Computed values

We ran M11 on cubic ZnBe3Se4 (P-43m, cubic) and found that its calculated direct band gap is 7.764 eV.

We ran optB88-vdW on tetragonal InCd2LiTe4 (I-42m, tetragonal) and found that its electron band mass is 0.10 mₑ.

We ran PBEsol on tetragonal RhMo2Nb3 (P4/mmm, tetragonal) and found that its lowest q = 0 optical phonon frequency ν_opt (minus sign if imaginary) is 78.06 cm^-1, its phonon resistivity ρ_ph perpendicular to c at T = 300 K is 21.16 micro-ohm cm, its ρ_c (phonon-limited, 300 K) is 29.49 micro-ohm cm, its EPC constant λ is 0.478 and its conduction-electron mean free path at 300 K is 7.917 nm.

When cubic GaCo2Fe (Fm-3m, cubic) ((001) biaxial strain, ε = +2.4%) is calculated with HSE03, the near-Fermi-level density of states (DOS, window half-width ≈ 0.2 eV) is 0.686 states/eV per atom, the spin polarisation of the electronic states near the Fermi level is -63.62 %, the maximum local spin moment is 3.260 Bohr magnetons, the energy difference ΔE with respect to the unstrained lattice is 4.592 meV/atom and the average in-plane normal stress (+ tensile, − compressive) is 4.074 GPa.

When orthorhombic Al6IrCo2Ti3 (Cmmm, orthorhombic) is calculated with PBEsol (remark: doubtful: it relaxed to a cell whose proportions differ from the given one's by over 8%), the K_0 is 150 GPa.

When trigonal ordered MoS0.5Te1.5 (P-3m1, trigonal) ((0001) biaxial strain, ε = -2%) is calculated with r2SCAN+rVV10, the energy difference ΔE with respect to the unstrained lattice is 11.01 meV/atom and the average in-plane normal stress (+ tensile, − compressive) is -3.860 GPa.

When Heusler MnCo2Si (Fm-3m) (-0.5% biaxial strain in the (001) plane) is calculated with PBEsol (remark: without LO-TO splitting), the highest-frequency Γ mode without LO–TO splitting is 328 cm^-1.

When Zn2PtAg (P4/mmm) is calculated with SCAN+rVV10 (remark: doubtful), the average band velocity magnitude at E_F is 11.46 10⁵ m/s.

When rhombohedral ZnHgCd2Se4 (R3m, rhombohedral) is calculated with r2SCAN, the electron band mass is 0.06 mₑ.

We ran rev-vdW-DF2 on rhombohedral ZrS2 (R-3m, rhombohedral) ((0001) biaxial strain, ε = -2%) and found that its energy difference ΔE with respect to the unstrained lattice is 9.256 meV/atom and its average in-plane normal stress (+ tensile, − compressive) is -3.345 GPa.

When BiSb3S4O4 (Amm2) is calculated with MACE-MPA-0 (machine-learned potential) (remark: doubtful: the cell and its end members may not have kept one structure), the mixing enthalpy with respect to I4/mmm BiSO and I4/mmm SbSO is -7.621 meV/atom.

When orthorhombic Al3Au2PtTi2Hf (Amm2, orthorhombic) is calculated with PBEsol, the formation energy per atom is -0.70 eV per atom.

When orthorhombic W5Ta3 (Pmm2, orthorhombic) is calculated with N12, the near-Fermi-level density of states (DOS, window half-width ≈ 0.2 eV) is 0.799 states/eV per atom.

We ran M05-2X on monoclinic VAlO4 (C2/m, monoclinic) and found that its calculated direct band gap is 7.324 eV.

We ran r2SCAN on Ti4WCo3 (P4/mmm) (remark: without LO-TO splitting) and found that its highest-frequency Γ mode without LO–TO splitting is 333 cm^-1.

When trigonal ReNb2ZrS8 (P3m1, trigonal) ((0001) biaxial strain, ε = -0.8%) is calculated with rVV10 (remark: without LO-TO splitting), the highest-frequency Γ mode without LO–TO splitting is 381 cm^-1.